Crystal & Space group & Functional & States at the Fermi level per eV per atom of its element (Ba 5d) & States at the Fermi level per eV per atom of its element (Sr 4d) & States at the Fermi level per eV per atom of its element (Si 3p) & States at the Fermi level per eV per atom of its element (O 2p) \\
\hline
Ba2SrSiO & No. 123 & r2SCAN+rVV10 & 0.023 & 0.015 & 0.024 & 0.00 \\